## HgCoS2 [P63/mmc]
MACE-MPA-0 (machine-learned potential) results
remark: doubtful: it relaxed to a cell whose proportions differ from the given one's by over 8%
formation energy from the elements: -0.2 eV atom⁻¹

## yttrium tantalum sulfide YTaS4 [P2/m, #10]
r²SCAN+D3(BJ)+SOC results
formation energy from the elements: -1.6 eV atom⁻¹

## Sc2NiPd [P4/mmm]
DFT-LDA results
average DOS within approximately ±0.4 eV of the Fermi level: 0.749 states/eV per atom

## Ta-V-Rh compound TaV5Rh2 [P-4m2, #115], +2% biaxial strain in the (001) plane, other dimensions held
GGA-PBEsol results
remark: doubtful: the average over energy may be far from the value at the Fermi level itself, and can even change the other way
average DOS within approximately ±0.2 eV of the Fermi level: 0.840 states/eV per atom

## lithium cadmium telluride Li2CdTe2 [P2_1/m, #11], at 1 GPa
evGW@r²SCAN results
calculated direct band gap: 2.074 eV

## Fe-Co-Ga compound Fe2Co3Ga [P-3m1, #164], +3% biaxial strain in the (0001) plane
r2SCAN meta-GGA results
average DOS within approximately ±0.4 eV of the Fermi level: 0.334 states/eV per atom
spin polarization P close to the Fermi level: -3.36 %
maximum local spin moment: 3.003 μB

## ZrPt2S3Se3 [P3m1, #156]
r²SCAN+D3(BJ) results
ρ: 7.159 g/cc
mean nearest-neighbour (NN) spacing: 2.505 Å
length of lattice vector a: 3.647 Å
cell parameter along the c axis: 16.40 Å
avg. NN distance at the Zr site (6 neighbors): 2.662 Å

## La-Y-Ag-Al compound LaYAgAl [P4mm, #99]
r²SCAN-L results
average volume per atom: 26 A^3/atom

## copper magnesium chloride Cu2MgCl4 [Aem2, #39], at 2 GPa
r2SCAN meta-GGA results
remark: doubtful: this method may have relaxed the cell to another structure than the given one
conduction-band effective mass: 0.38 m_0

## Sb2O3 [C2/m, #12]
r²SCAN+D3(BJ) results
formation energy from the elements: -1.3 eV atom⁻¹
experiment: Sb2O3 (phase not stated): formation enthalpy = -708.8 kJ/mol (298 K)

## Tl2Ag2SeS [Ima2, #46]
MACE-MPA-0 (machine-learned potential) results
maximum phonon frequency at Γ (simulation cell): 186.6 cm⁻¹
energy relative to the ordered P4mm structure: 1.433 meV per atom

## Br [C2/m, #12]
HSE06+D3(BJ) results
remark: doubtful
hole effective mass (harmonic mean over directions): 0.746 m_0

## HgGa2SSe3 [P1, #1]
r2SCAN meta-GGA results
average volume per atom: 25 A^3/atom

## CdHgSTe [P3m1, #156], +1% biaxial strain in the (11-20) plane
DFT-LDA results
strain energy per atom: 1.255 meV per atom
mean in-plane normal stress in the tension-positive convention: 0.720 GPa

## potassium lanthanum hafnium oxide KLaHf2O6 [P4/mmm, #123], on the lattice of KLaTi2O6
GGA-PBEsol results
Hill shear modulus: 108.0 GPa
VRH-averaged elastic modulus E: 290.9 GPa
elastic constant C11: 545.9 GPa
elastic constant C12: 156.3 GPa
elastic constant C13: 198.8 GPa

## Zr2VSSe5 [P3m1]
PBEsol+DMFT results
largest long-lived d-shell local moment in the paramagnetic state: 1.277 μB
max. instantaneous d moment: 2.058 μB
quasiparticle mass renormalisation: 2.240